Computed values

Formula & Space group & System & Functional & Remark & Result \\
\hline
SbS$_{2}$ & C2 & keeping the AsS$_{2}$ lattice & r²SCAN+D3(BJ) & without LO-TO splitting & maximum zone-center phonon frequency (no LO-TO splitting) 505 cm-1 \\
VMoPd & P4/nmm & - & PET-OMAD-S (machine-learned potential) & - & G$_{H}$ 70.01 GPa; Hill Young's modulus E$_{H}$ 189.6 GPa; second-order elastic constant C$_{11}$ 301.5 GPa; second-order elastic constant C$_{12}$ 195.7 GPa; second-order elastic constant C$_{13}$ 173.6 GPa; second-order elastic constant C$_{33}$ 269.6 GPa \\